Within GAM, strontium yttrium oxide (SrY₂O₄) (space group Fd3̄m) is found to have an average high-frequency dielectric constant of 3.643, a directionally averaged long-wavelength refractive index of 1.909 and an optical anisotropy Δn (n_e − n_o) of 0.000.

Within r²SCAN, Na₅LiO₆ (space group R32) is found to have an average high-frequency dielectric constant of 2.470, a directionally averaged long-wavelength refractive index of 1.572 and an optical anisotropy Δn (n_e − n_o) of 0.190.

Within GGA-PBEsol, Pb2Zn2Se3Te (space group Pm) (remark: doubtful) is found to have an average high-frequency dielectric constant of 10.68 and a directionally averaged long-wavelength refractive index of 3.268.

Within GGA-PBEsol, Li₂BeSiTe₄ (space group I4̄) (at 6 gigapascals) (remark: doubtful) is found to have an average high-frequency dielectric constant of 7.774 and a directionally averaged long-wavelength refractive index of 2.788.

Within r2SCAN+D4, CaBr₄ (space group P1̄) is found to have an average high-frequency dielectric constant of 4.348 and a directionally averaged long-wavelength refractive index of 2.085.

A-type Y2O3 (space group P-3m1) was studied in LDA, where its average high-frequency dielectric constant equals 4.474, its directionally averaged long-wavelength refractive index equals 2.115 and its optical anisotropy Δn (n_e − n_o) equals -0.045. When Y2O3 (Ia-3) is measured, the electronic permittivity is 3.7 (from n squared) and the refractive index is 1.9 (infrared material).

Sr₄As₂O (space group I4mm) was studied in GGA-PBEsol (remark: doubtful), where its average high-frequency dielectric constant equals 8.054 and its directionally averaged long-wavelength refractive index equals 2.838.

ordered In₀.₂Al₀.₈P (space group Imm2) was studied in r2SCAN+D3(BJ), where its average high-frequency dielectric constant equals 7.726 and its directionally averaged long-wavelength refractive index equals 2.780.

GaSiO3 (space group P-31m) was studied in GGA-PBEsol, where its average high-frequency dielectric constant equals 3.520, its directionally averaged long-wavelength refractive index equals 1.876 and its optical anisotropy Δn (n_e − n_o) equals 0.075.

GaAlS2Se (space group Cm) was studied in r2SCAN+D3(BJ)-ATM, where its average high-frequency dielectric constant equals 5.280 and its directionally averaged long-wavelength refractive index equals 2.298.

Tl₂SCl₆ (space group Fm3̄m) (at the lattice parameters of Cs₂SCl₆) was studied in AK13, where its average high-frequency dielectric constant equals 3.292, its directionally averaged long-wavelength refractive index equals 1.814 and its optical anisotropy Δn (n_e − n_o) equals 0.000.

Within r²SCAN, Mg₂BeHgZn₂TeS₅ (space group P1) is found to have an average high-frequency dielectric constant of 5.631 and a directionally averaged long-wavelength refractive index of 2.373.

Cs₃SeO₄F (space group P4̄3m) was studied in PBEsol+D4, where its average high-frequency dielectric constant equals 2.587, its directionally averaged long-wavelength refractive index equals 1.608 and its optical anisotropy Δn (n_e − n_o) equals 0.000.

MgPb₄Se₅ (space group Immm) was studied in GGA-PBEsol (remark: doubtful), where its average high-frequency dielectric constant equals 17.89 and its directionally averaged long-wavelength refractive index equals 4.230.

Within GGA-PBEsol, NaInSe₂ (space group I4̄2d) is found to have an average high-frequency dielectric constant of 5.453 and a directionally averaged long-wavelength refractive index of 2.335.

cubic YOH (space group F-43m) was studied in r²SCAN, where its average high-frequency dielectric constant equals 4.388, its directionally averaged long-wavelength refractive index equals 2.095 and its optical anisotropy Δn (n_e − n_o) equals 0.000.

Within r²SCAN, ordered Mg₀.₅Cd₀.₅Se₀.₅S₀.₅ (space group Cc) is found to have an average high-frequency dielectric constant of 4.836 and a directionally averaged long-wavelength refractive index of 2.199.

Ba₂ZrPbO₆ (space group Fm3̄m) was studied in GGA-PBEsol, where its average high-frequency dielectric constant equals 5.216, its directionally averaged long-wavelength refractive index equals 2.284 and its optical anisotropy Δn (n_e − n_o) equals 0.000.

Within r²SCAN, ordered BeZnTe₁.₅S₀.₅ (space group Pm) is found to have an average high-frequency dielectric constant of 7.022 and a directionally averaged long-wavelength refractive index of 2.650.

Within r²SCAN, ordered K₀.₅Na₀.₅H₂N (space group Pm) is found to have an average high-frequency dielectric constant of 2.535 and a directionally averaged long-wavelength refractive index of 1.592.

CsRbGeBr4 (space group I4mm) (+2% biaxial strain in the (110) plane, other dimensions held) was studied in GGA-PBEsol (remark: doubtful), where its average high-frequency dielectric constant equals 5.005 and its directionally averaged long-wavelength refractive index equals 2.237.

YAgSe2 (space group P-421m) was studied in GGA-PBEsol (remark: doubtful), where its average high-frequency dielectric constant equals 9.606, its isotropic average of the lattice thermal conductivity tensor at 300 K equals 1.766 W m⁻¹ K⁻¹, its phonon thermal conductivity perpendicular to the c-axis at 300 K equals 1.826 W m⁻¹ K⁻¹, its c-axis phonon thermal conductivity κ_ph at T = 300 K equals 1.647 W m⁻¹ K⁻¹, its average lattice thermal conductivity of the isotopically pure crystal at 300 K equals 1.775 W m⁻¹ K⁻¹ and its directionally averaged long-wavelength refractive index equals 3.099.

Within r²SCAN, LaCdO₂Br (space group I4mm) is found to have an average high-frequency dielectric constant of 4.070 and a directionally averaged long-wavelength refractive index of 2.017.

Within r2SCAN+D3(BJ)-ATM, calcium tin oxide (CaSnO₃) (space group R3̄) is found to have an average high-frequency dielectric constant of 3.578, a directionally averaged long-wavelength refractive index of 1.892 and an optical anisotropy Δn (n_e − n_o) of -0.085.

Cs₂H₂S (space group I4/mmm) was studied in GGA-PBEsol, where its average high-frequency dielectric constant equals 3.948, its directionally averaged long-wavelength refractive index equals 1.987 and its optical anisotropy Δn (n_e − n_o) equals 0.084.

Within r2SCAN+D4, Ba2Ga2Al2Se5S3 (space group P1) is found to have an average high-frequency dielectric constant of 4.843 and a directionally averaged long-wavelength refractive index of 2.201.

NaLiBeS2 (space group Ima2) was studied in r²SCAN, where its average high-frequency dielectric constant equals 3.967 and its directionally averaged long-wavelength refractive index equals 1.992.

Within GGA-PBEsol, KNaZn3O4 (space group Cm) (remark: doubtful) is found to have an average high-frequency dielectric constant of 4.176 and a directionally averaged long-wavelength refractive index of 2.044.

Within LDA, ordered Cd₀.₅Zn₀.₅Sn₀.₅Ge₀.₅Se₂ (space group Pm) (remark: doubtful) is found to have an average high-frequency dielectric constant of 11.47 and a directionally averaged long-wavelength refractive index of 3.387.

CsKLiInCl₆ (space group P3m1) was studied in LDA, where its average high-frequency dielectric constant equals 2.878, its directionally averaged long-wavelength refractive index equals 1.696 and its optical anisotropy Δn (n_e − n_o) equals 0.006.

ordered Mg₀.₅Zn₀.₅Se (space group I4̄2d) was studied in r²SCAN, where its average high-frequency dielectric constant equals 5.178, its directionally averaged long-wavelength refractive index equals 2.276 and its optical anisotropy Δn (n_e − n_o) equals 0.016.

Ca₂Cd₂AsS₂Cl (space group Imm2) (at the lattice parameters of Ca₂Mg₂AsS₂Cl) was studied in GGA-PBEsol (remark: doubtful), where its average high-frequency dielectric constant equals 8.262 and its directionally averaged long-wavelength refractive index equals 2.874.